Calculated properties

compound	space group	theory	remark	magnetic moment [μB per atom]
Rb2Na2Se	R-3m, #166	DFT (r2SCAN)	-	0.00
Tm2B5C	Pmc2_1, #26	DFT-PBEsol	4f moments left out	0.00
ordered Sn0.5Ge0.5Te	R3m, #160	DFT (r2SCAN)	-	0.00
TlPb6BiNiSi6O21	R32, #155	DFT (r2SCAN)	the magnetic order is undecided	0.00
MnFe2TiO6	R3, #146	r2SCANh	-	0.50
ScZrCoNiAs2	R3m	DFT (r2SCAN)	-	0.00
SnC2Sb3	P3m1	DFT-PBEsol	-	0.00
LuScAl2O6	Pmc21	DFT (r2SCAN)	-	0.00
Li5Ti8O16	P1, #1	DFT (r2SCAN)	-	0.00
MgVS2	R-3m, #166	r2SCAN+rVV10	-	0.00
In2ThF6	P-62m, #189	DFT (r2SCAN)	-	0.00
PtAu3	I4/mmm	DFT (r2SCAN)	-	0.00
ThZrGe2NbN7	Cmm2, #35	hybrid DFT (HSE06)	-	0.00
Ca3LaGe4	Imm2, #44	DFT (r2SCAN)	-	0.00
NbV	Fd-3m	r2SCAN+D4	-	0.00
LiBe5NOF12	P1	r2SCAN+rVV10	-	0.00
Ag2Zn2GeSiTe6	P2_1, #4	DFT (r2SCAN)	-	0.00
ZnTaNbO6	P1, #1	hybrid DFT (HSE06)	-	0.00
InBr3	Fddd, #70	DFT (r2SCAN)	-	0.00
Cs2SnSb2	Ibam, #72	DFT (r2SCAN)	-	0.00
Li4TaH9	R3, #146	DFT (r2SCAN)	-	0.00
Hf3Bi	P4_2/n, #86	r2SCAN+rVV10	-	0.00
BaBiScHfS6	Pc, #7	HSEsol	-	0.00
Rb4NaLu3Ta2O12	P222_1, #17	r2SCANh	-	0.00